DFT results

| formula | space group | system | functional | isotropic part of the nitrogen-14 hyperfine tensor [MHz] | ¹⁴N anisotropic hyperfine constant b (A∥ = a + 2b) [MHz] | quadrupolar coupling constant CQ for nitrogen-14 [MHz] | quadrupolar asymmetry parameter ηQ | local spin population from Voronoi analysis [electrons] | s-projected spin magnetization within the atom's PAW sphere [electrons] |
|---|---|---|---|---|---|---|---|---|---|
| beta-Si3N4 | P63/m | Ti on Si's site next to interstitial H, charge -2, spin 1/2, about Cs symmetry, nucleus: N with 2 Si at 1.69 Å and 1 Ti at 2.07 Å, 2.07 Å from the atom with the most spin | HSE06 | -5.75 | -0.53 | 1.41 | 0.89 | 0.020 | -0.002 |